First-principles data

rev-vdW-DF2 gives solid Zr(C4H14NSi2)(OiPr)(C5H5)2 (C4H14NSi2 has SMILES C[SiH](C)[N-][SiH](C)C) (molecular crystal, sp. gr. P21/c, Z_prim = 4, one ordered configuration of the disordered crystal) a ⟨Zr–O⟩ of 1.958 Å, a ⟨Zr–N⟩ of 2.135 Å, a ⟨Zr–C⟩ of 2.576 Å, a shortest intermolecular Si···H distance of 3.15 Å, a shortest H···H contact between neighboring molecules of 2.18 Å and a shortest intermolecular C···H distance of 2.86 Å.